{"formula": "Zn8(ClO4)(NO3)15", "sg": "R3", "xc": "r²SCAN+rVV10", "shear modulus [GPa]": 14, "E [GPa]": 37}